Computed values

Formula	Space group	System	Theory	Cell volume per atom [A^3/atom]
HgBe4SSe4	R3m	-	TPSS	18.9
lanthanum yttrium tantalum oxide (LaYTa$_2$O$_8$)	P2	-	SevenNet-0 (machine-learned potential)	13.4
SnHgCu$_2$STe$_3$	Cm	-	PBEsol	27.2
Cd$_5$S$_4$Se	I4/m	uniaxial strain ε = -2% along [001]	MACE-MPA-0 (machine-learned potential)	21.3
cesium sodium oxide (Cs$_3$NaO$_8$)	C2/m	-	SevenNet-l3i5 (machine-learned potential)	21.5
tantalum molybdenum nitride (Ta$_5$Mo$_3$N$_8$)	Amm2	-	MACE-MPA-0 (machine-learned potential)	10.7
Ca$_2$LaAg$_2$Ga$_7$ intermetallic	R$\bar{3}$m	-	PBEsol	19.7
Mg2GeSiO6	Cc	-	MACE-MPA-0 (machine-learned potential)	11.0
C$_{15}$H$_{10}$Te$_2$	P$\bar{1}$	-	r2SCAN+D3(BJ)	11.7
lanthanum vanadium carbide (La$_2$V$_2$C$_3$)	C2/m	-	r2SCAN	16.0
Sr2SnTiO6	P4/mmm	-	PBEsol	12.6
Mg2GaAl3O8	R3m	-1.2% biaxial strain in the (10-10) plane	PBEsol	9.5
CuClI	P2$_1$/m	-	rev-vdW-DF2	24.2
TiPt$_2$Al intermetallic	P4/mmm	-	PBEsol	14.6
Sn$_5$S$_4$Se	I4/m	-	PET-OMat-S (machine-learned potential)	25.6
OCl2	I41/amd	at 0.5 GPa	r2SCAN+D3(BJ)	20.5